{"formula": "wurtzite zinc(II) oxide", "case": "substitutional Cu on the Zn site complexed with substitutional S on the O site (CuZn–SO), charge 0, spin 1/2, about Cs symmetry, nucleus: Cu with 3 O at 1.91 to 2.12 Å and 1 S at 2.22 Å, part of the defect and with the most spin", "xc": "HSE06", "remark": "transition-metal guests' couplings missed their lab check; much of the isotropic part may be the PAW potential's error; the orbital term is left out, and may be large", "principal ⁶³Cu hyperfine value (smallest in size) [MHz]": -71.4, "principal ⁶³Cu hyperfine value (middle in size) [MHz]": 177, "principal ⁶³Cu hyperfine value (largest in size) [MHz]": -697, "core-polarization part of the isotropic ⁶³Cu hyperfine coupling [MHz]": -213}